crystal, case, method, result
"layered hexagonal phase of Al0.75Sc0.25N containing magnesium at 4.17% and silicon at 4.17% of the cation sites, constrained to stay flat", "zero stress, one Al32Sc12Si2Mg2N48 special quasirandom structure (SQS)", r²SCAN+rVV10, effective coordination number of Mg 4.7; mean bond length of Mg 2.094 Å; effective coordination number of N 4.5; mean bond length of N 1.991 Å
"antipolar orthorhombic (Pbca) HfO2 doped with 6.25 cat.% Mg, charge-compensated by oxygen vacancies on 3.12% of the O sites", "epitaxially strained to the (111) plane of the polar phase at +2% biaxial strain, in its own lowest-energy orientation, single Hf30Mg2O62 SQS", r²SCAN+rVV10, effective coordination number of Mg 5.4; mean bond length of Mg 2.138 Å; effective coordination number of Hf 6.6; mean bond length of Hf 2.135 Å; effective coordination number of O 3.4; mean bond length of O 2.135 Å
"Mg/W-codoped ZrO2 in the antipolar Pbca phase, 6.25 cation% Mg and 6.25 cation% W", "zero stress, one Zr28Mg2W2O64 special quasirandom structure (SQS)", r²SCAN+rVV10, effective coordination number of Mg 6.5; mean bond length of Mg 2.173 Å; effective coordination number of Zr 6.7; mean bond length of Zr 2.143 Å; effective coordination number of W 6.6; mean bond length of W 1.980 Å